First-principles data

r²SCAN+rVV10 run on parallel bilayer of CdI2-type ZnCl2 on H-MoTe2 in AbA AbC stacking, site order bottom to top, uppercase = anion, coherently strained layers (remark: not checked against measurements) finished: total energy relative to the AbA BcA stacking configuration = 55.16 meV per unit cell, spacing of the atomic planes bounding the van der Waals gap = 3.973 Å, potential step (top vacuum minus bottom vacuum) = 71.1 mV
r²SCAN+rVV10 run on parallel bilayer of SnS2 on H-MoTe2 with its upper layer shifted 5/6 of the cell's long diagonal from AbA AbC stacking, sites lettered from the bottom, anions in capitals, strained to a common lattice, AbA BcA is at 1/3 (remark: not checked against measurements; rough, as the gap is nearly or fully closed) finished: total energy relative to the AbA BcA stacking configuration = 59.85 meV per unit cell, spacing of the atomic planes bounding the van der Waals gap = 3.717 Å, potential step (top vacuum minus bottom vacuum) = -21.3 mV
r²SCAN+rVV10 run on a parallel bilayer of ZrS2 on H-MoTe2 with its upper layer shifted 7/12 of the cell's long diagonal from AbA AbC stacking, sites lettered from the bottom, anions in capitals, strained to a common lattice, AbA BcA is at 1/3 (remark: not checked against measurements; rough, as the gap is nearly or fully closed) finished: total energy relative to the AbA BcA stacking configuration = 31.40 meV per unit cell, spacing of the atomic planes bounding the van der Waals gap = 3.408 Å, potential step (top vacuum minus bottom vacuum) = -262.2 mV